U2Co2Al (P4/mbm): calculated and measured properties

Lattice constant c. Calculations give 3.338 Å with PBEsol and 3.355 Å with r²SCAN. Experiment gives 3.461 Å (U3Si2 type).

Density. Calculations give 12.61 g/cm³ with PBEsol and 12.01 g/cm³ with r²SCAN. In the lab it is 11.85 g/cm³ (U3Si2 type, X-ray density).

Lattice constant a. Calculations give 6.999 Å with PBEsol and 7.052 Å with r²SCAN. Experiment gives 7.091 Å (U3Si2 type).